Calculated properties

| compound | symmetry | system | functional | remark | result |
|---|---|---|---|---|---|
| monoclinic hafnia | - | F–Y defect pair (F_{O}–Y_{Hf}), charge +1, spin 1/2, on the O site with 3 Hf at a mean 2.08 Å, about C1 symmetry, nucleus: O with 2 Hf at 2.13 to 2.15 Å and 1 Y at 2.40 Å, with the most spin | PBEsol on HSE06 geometries | - | ¹⁷O isotropic hyperfine coupling constant -19.2 MHz; anisotropic part b of the ¹⁷O hyperfine interaction (A∥ = a_iso + 2b) -66.4 MHz; ¹⁷O quadrupole coupling constant -7.39 MHz; net unpaired spin inside the atomic Voronoi polyhedron 0.454 electrons |
| monoclinic zirconium dioxide | P2₁/c, #14 | Al–Ge defect pair (Al_{Zr}–Ge_{Zr}), charge 0, spin 1/2, about C1 symmetry, nucleus: O with 4 Zr at 2.13 to 2.29 Å, 2.83 Å from the atom with the most spin | HSE06 | a lower, rearranged state exists | ¹⁷O isotropic hyperfine coupling constant -3.51 MHz; anisotropic part b of the ¹⁷O hyperfine interaction (A∥ = a_iso + 2b) -2.83 MHz; ¹⁷O quadrupole coupling constant 0.66 MHz; electric field gradient asymmetry parameter 0.87; net unpaired spin inside the atomic Voronoi polyhedron 0.014 electrons; local s-channel spin population (PAW-sphere projection) 0.001 electrons |
| alpha-aluminum oxide | - | N–Cu defect pair (N_{O}–Cuᵢ), charge +2, spin 1, about C1 symmetry, nucleus: O with 4 Al at 1.86 to 1.99 Å, 4.59 Å from the atom with the most spin | DD-PBE0 on HSE06 geometries | - | ¹⁷O isotropic hyperfine coupling constant -4.69 MHz; anisotropic part b of the ¹⁷O hyperfine interaction (A∥ = a_iso + 2b) -2.11 MHz; ¹⁷O quadrupole coupling constant 2.42 MHz; net unpaired spin inside the atomic Voronoi polyhedron 0.023 electrons |